Simulation summary

PbHf$_3$O$_8$ (Immm) was studied in r²SCAN+rVV10, where its V/N equals 12.8 Å³/atom.
Within PBEsol, Sn$_4$S$_7$O (P1) (remark: doubtful: the result may have an error that comes from the set-up or the analysis) is found to have a mean distance between the Sn site and its first-shell neighbors of 2.327 Å.
Within r²SCAN, ordered MnAs$_{2.5}$P$_{1.5}$ (P1) (remark: doubtful: the gap is so narrow that the bands may be inverted) is found to have an electron effective mass m* of 0.97 m0.
Within r²SCAN, V$_2$RbCsN$_4$ (F$\bar{4}$3m) (+2% uniaxial strain along [110]) is found to have a wavenumber of the lowest-lying optical phonon at the Brillouin zone centre (negative if imaginary) of 66.13 cm-1.